Simulation summary

- Ge on W's site in amorphous W39Si23N38, mean over sites: RPBE on r²SCAN geometries (remark: not checked against measurements; a learned potential made the glass; other atoms move most in some hops; some hops don't start from their lowest state; some hops end in hardly any well; some hops differ from the host atom's; sites were chosen for an easy hop of the host's atom) difference in vacancy-mediated diffusion activation energy from W self-diffusion, taken as barrier difference less vacancy binding energy -1.10 eV
- Si_W in a-W36Si14N50, mean over sites: DFT (r2SCAN) (remark: not checked against measurements; a learned potential made the glass; some hops don't start from their lowest state; some hops end in hardly any well; sites were chosen for an easy hop of the host's atom) difference in vacancy-mediated diffusion activation energy from W self-diffusion, taken as barrier difference less vacancy binding energy -0.68 eV
- Bi_W in a-W50Si20N30, mean over sites: PBEsol on r²SCAN geometries (remark: not checked against measurements; a learned potential made the glass; other atoms move most in some hops; some hops differ from the host atom's; only 1 site gave a value; sites were chosen for an easy hop of the host's atom) difference in vacancy-mediated diffusion activation energy from W self-diffusion, taken as barrier difference less vacancy binding energy -2.95 eV